Calculated properties

GeO2, doped with 10^16.3 cm⁻³ Ga, grown at 600 °C with anion share 1 and 10^−5 bar of hydrogen, annealed at 600 °C / VASP (PBEsol with hybrid band edges) (remark: hydrogen from H2 or its compound with the anion, whichever gives it the lower chemical potential) / Fermi level at 300 K: 0.577 eV / acceptor level: 0.178 eV / log10 of the solubility per cm³: 16.63 / supersaturation: -0.114 eV
HfO2: the (−111) surface of monoclinic HfO2 with 2 Cl, 2 F and 2 H added, structure 93cb77 / our DFT code (PBEsol) / energy from the start: -0.30 eV
TlNdTe<sub>4</sub> [P4/nbm] / r²SCAN+rVV10 (remark: 4f levels left out) / computed least direct gap: 1.29 eV
Rb2ScInO4 [P2/m] / DFT-r2SCAN / density: 5.42 g/cm³ / energy above competing phases: 23 meV/atom / cohesive energy: 4.72 eV/atom
NaScSe<sub>2</sub> [R-3m] / DFT-HSE06 / computed least direct gap: 3.05 eV
K3NbS4 [Pnma], P on S's site / the study of a defect (r²SCAN+rVV10, against HSE06's band edges, with one trapped carrier's self-interaction removed) / defect's formation energy in mid-gap, under the growth that favours it: 1.39 eV / peak energy of the acceptor's emission: 0.99 eV
h-zirconium ruthenium phosphide, (11-21)-oriented surface / RPBE (remark: on the ZrP side of (11−21), nearest to Zr) / energy of N2's fragments side by side in RPBE: -1.12 eV
Lu3NiGa [C2/m] / DFT-r2SCAN / net magnetic moment: 0.14 μB per atom
RaPtP [P-6m2], (11-20) surface / DFT-r2SCAN / surface energy: 0.64 J/m²
Na<sub>2</sub>SnS<sub>3</sub> [C2/m] / DFT-HSE06 / computed least direct gap: 2.71 eV
TiNbPd<sub>8</sub> [R-3m] / DFT-r2SCAN / volume: 15.0 Å³ per atom
C incorporated in Si(001) at ε = +2.4% under As exposure with Δμ(As) = −0.38 eV / DFT-r2SCAN / surface energy: 0.894 J/m² / clearing potential: -0.909 eV / mean surface stress: 1.99 N/m / distance to a phase boundary: 0.49 eV
LaRu<sub>2</sub>P [Cmcm] / DFT-r2SCAN (remark: the magnetic order is undecided) / largest atomic moment: 0.31 μB / magnetisation: 0.00 T / size of the spin polarisation at Fermi level: 0.0 % / lead of parallel spins over the best other order: -4.1 meV per magnetic atom
AlHF<sub>2</sub> [P1] / DFT-r2SCAN / density: 2.68 g/cm³ / energy above competing phases: 36 meV/atom / cohesive energy: 4.49 eV/atom
As point defect in the Al<sub>8</sub>Ga<sub>28</sub>N<sub>36</sub> host / HSE06 level and multiphonon plus radiative capture, with detailed balance / DLTS peak temperature: 343 K
YThNi<sub>4</sub> [P4/nmm] / DFT-r2SCAN / formation energy: -0.36 eV per atom
CaCeBi<sub>2</sub>O<sub>6</sub> [P-1] / DFT-r2SCAN / volume: 15.9 Å³ per atom
GaAlS<sub>3</sub> [Cc] / DFT-HSE06 / computed least direct gap: 3.47 eV
homoepitaxial growth of Cu on Cu(100) at 380 K with a flux of 1.5 ML s⁻¹ / DFT-PBE / terrace barrier: 0.553 eV
rubidium aluminum molybdate [C2/m] / DD-r²SCANH with spin-orbit coupling / computed band gap: 7.36 eV
InAlO<sub>3</sub> [R3m] / r²SCAN+U, scaled to measurement / energy of Mn⁴⁺'s ²E line from r2SCAN+U: 1.95 eV
K<sub>2</sub>BaTe<sub>2</sub> [P-3m1], (01-13)-oriented surface / r²SCAN+rVV10 / surface energy: 0.30 J/m²
orthorhombic MnFeP [Pnma] / DFT-r2SCAN / volume: 11.6 Å³ per atom
CsSiN<sub>2</sub>H [C2/c] / r²SCAN+rVV10 / volume: 15.2 Å³ per atom